Computed values

We ran PBEsol (partly with r2SCAN force constants) + T-matrix and Boltzmann transport on a Mo substitutional on B (Mo_B) in c-BAs (charge +1, 2 unpaired electrons, no free-carrier scattering, 1e20 defects/cm³) (remark: the same calculation in r2SCAN missed its lab check on dopants that give free carriers; leaves out scattering by the defect's spin or reorientation; from a small supercell, whose images affect the defect strongly) and found that its mean phonon-defect scattering rate τ⁻¹ at 1.5 THz from the mass perturbation VM alone is 0.40 ns⁻¹, its mean phonon-defect scattering rate τ⁻¹ at 2 THz from the mass perturbation VM alone is 1.6 ns⁻¹, its mean phonon-defect scattering rate τ⁻¹ at 3 THz from the mass perturbation VM alone is 20 ns⁻¹, its mean phonon-defect scattering rate τ⁻¹ at 4 THz from the mass perturbation VM alone is 82 ns⁻¹, its mean phonon-defect scattering rate τ⁻¹ at 6 THz from the mass perturbation VM alone is 26 ns⁻¹ and its mean phonon-defect scattering rate τ⁻¹ at 8 THz from the mass perturbation VM alone is 26 ns⁻¹.

When the etch step *ReF3 + *F → ReF4(g) (the Re is an adatom, and takes F from the terrace) on Re(0001) with 1.0 F per nm² on its terrace (1.05 nm² cell) is calculated with RPBE//r2SCAN+rVV10 (remark: not checked against measurements; the open-shell product is less sure), the net reaction energy after product desorption is 2.73 eV, the desorption energy of the volatile product is 2.34 eV and the desorption energy of the gas-phase product from its most stable adsorbed configuration found is 2.56 eV.

We ran PBE0-D3(BJ)//ωB97X-D3(BJ) on the reaction SnFBr₃(g) → SnBr₃(g) + F(g) (remark: not checked against measurements) and found that its bond dissociation energy at 0 K is 4.35 eV.

When Cu-substituted Al(111) (one host atom replaced in the top layer) is calculated with r2SCAN+rVV10 on rescaled rev-vdW-DF2 geometries (remark: the same calculation in rev-vdW-DF2 missed its lab check on pure metals), the E_f(Cu_Al) with respect to solid Cu and Al is 0.01 eV and the ΔE_seg (this site minus the equivalent site at 4.7 Å depth) is 0.02 eV.

When HfSi₂ (010) [Cmcm] (C49 structure, axes c < a < b, 21.9 Å slab, with a stepped cut in a cell of 3.64 × 7.31 Å, on one of the slab's two faces, for the Hf atom 2.25 Å below the outermost atom) is calculated with r2SCAN, the Bader effective charge Q is 1.43 e and the minimum Hf-Si distance is 2.671 angstrom.

When Ru(101̄5) with adsorbed CCHCHC(O)CHC is calculated with RPBE//rev-vdW-DF2 (remark: the same calculation in rev-vdW-DF2 missed its lab check), the formation energy (gas-phase references: CH₄, H₂O, H₂) is 8.12 eV.

When the reaction Ru(C6H6)(chd·H)* + H2 → RuH(C6H6)(chd·H)* + H* (with that H on an atom that held the fragment) on methylated amorphous SiO2 (a model of SiOCH), with 2.8 Si-CH3 and 1.4 OH per nm², carrying the product of O-H* + Ru(C6H6)(chd) → O-Ru(C6H6)(chd·H)* (1.45 nm² cell) is calculated with rev-vdW-DF2//r2SCAN+rVV10 (remark: not checked against measurements; a lower path may exist; one patch of a glass that a learned potential made; the slab may have a lower form), the energy barrier with respect to the adsorbed state is 1.26 eV and the apparent activation energy relative to the separated reactants is 1.18 eV.

We ran RPBE//rev-vdW-DF2 on splitting of chemisorbed CH₂CC into adsorbed CHCC and a hydrogen adatom on Al-terminated θ-CuAl₂(001) (remark: the surface itself rearranges) and found that its Ea from the adsorbed reactant is 1.52 eV.

When a (001) superlattice composed of the perovskites SrTiO₃ and BaZrO₃ (2 and 2 cation planes in turn, stress-free, space group Pc, pseudocubic axes a ≤ b, single domain at 0 K and fixed strain) is calculated with r2SCAN+rVV10 with PBEsol's Born charges and ε∞ (remark: this method missed its lab check; the cell is polar, so this may be a frozen ferroelectric's response; omits the quantum motion that keeps real SrTiO3 non-polar), the lowest principal static k-value is 27.5, the middle eigenvalue of ε_static is 36.7 and the ε_static (largest eigenvalue) is 49.0.

When F bound to the C vacancy in TaC [Fm3̄m] (F next to 6 Ta and 12 C) is calculated with r2SCAN, the minimum F-Ta distance is 2.45 angstrom, the minimum F-C distance is 3.14 angstrom and the F offset from the closest perfect-lattice C position (a vacancy) is 0.00 angstrom.

When a C atom (in C13H17HfO; bonded to H, 2 C and Hf; one of 8 alike) of the adsorbed product of the step Si-H* + Hf(MeCp)2Me(OMe) → Si-Hf(MeCp)2(OMe)* + CH4 on hydrogen-passivated Si(100)-2×1 surface with a single H on every dimer atom (coverage 0.85 per nm²) is calculated with PBEsol ΔSCF on r2SCAN+rVV10 geometries (remark: its lab check passed, but had no case like this; the product may have lower forms), the binding energy Eb of the carbon 1s level with respect to the vacuum level of the surface without adsorbates (calibrated to one measured line) is 289.52 eV.

We ran PBEsol on interstitial O in zinc-blende GaP [F-43m] (charge -2) and found that its d(O–Ga) for the 4 closest Ga atoms is 2.06 angstrom, its k_stretch(O–Ga) for the 4 nearest Ga atoms is 2.8 eV/Å², its d(O–P) for the 6 closest P atoms is 2.87 angstrom and its k_stretch(O–P) for the 6 nearest P atoms is 2.6 eV/Å².

We ran ωB97M-V/SMD//B3LYP-D4 with 12 explicit outer waters on the aqueous equilibrium [SiO2(OH)2]²⁻ + C6H6O ⇌ [SiO2(C6H5O)(OH)]²⁻ + H2O (ligand, in any protonation state: phenolate) (remark: not checked against measurements, and ωB97M-V/SMD's mean absolute error on binding constants is 1.8 log units) and found that its log Keq at 25 °C is -1.9 and its standard Gibbs free energy change for the reaction at 25 °C is 10.8 kJ mol⁻¹.

We ran r2SCAN+rVV10 on the reaction O-H* + HfCp2Me2 → O-Hf(C5H5)Me2* + CpH (HfCp2Me2 = bis(cyclopentadienyl)dimethylhafnium) at a full inhibitor layer of trimethoxy(propyl)silane (bound by Si(nPr)(OMe)3 + H* → SiC5H13O2* + CH4O; 2.5 per nm²) on amorphous HfO2 with 6.7 OH per nm² (1.19 nm² cell) (remark: not checked against measurements; from a constrained structure, not a true saddle; one patch of a glass that a learned potential made; other bonds change too) and found that its apparent activation energy relative to the separated reactants is 3.16 eV, its energy barrier with respect to the adsorbed state is 3.82 eV and its ETS(inhibited) − ETS(uninhibited), each at its best site is 3.19 eV.

When the reaction C2* → 2 C* on Si-terminated hexagonal MoSi2(10-11) is calculated with rev-vdW-DF2 (remark: the surface itself rearranges; a lower path, on which other bonds change too, may exist), the breaking C–C bond length in the transition state is 2.28 angstrom, the abs(ν_imag) at the TS, rigid slab is 308 cm⁻¹, the net Bader charge on the adsorbate in the activated complex is -3.25 e and the ZPE difference between transition state and initial state is -0.09 eV.

We ran LAK on r2SCAN geometries on an O atom (bonded to 2 In and 1 Ga; 3.07 Å from the defect) at interstitial H (charge +1; as a hydroxyl; nearest metals In at 2.4 Å, Ga at 2.5 Å, Ga at 2.6 Å, Ga at 2.8 Å and Ga at 3.0 Å) in amorphous phase of In-Ga-Zn-O with 1:4:1 cation stoichiometry (remark: such values missed their lab check; a learned potential made the glass) and found that its ¹⁷O NMR quadrupolar coupling parameter C_Q is 4.79 MHz.